{"formula": "C at the Σ5 symmetric tilt GB in bcc Mo with boundary plane (310) and tilt axis [001]", "case": "interstitial occupancy, solute areal density of 3.19×10¹⁴ cm⁻²", "xc": "r²SCAN + Landauer transport", "remark": "this method missed its lab check on pure metals' clean boundaries; the solute changed the boundary's structure", "specific resistance added to the clean boundary's [fΩ m²]": 0.381, "specific resistance [fΩ m²]": 1.05, "mean electron reflection probability [%]": 56.2, "Landauer conductance per area [×10¹⁵ S/m²]": 0.5370}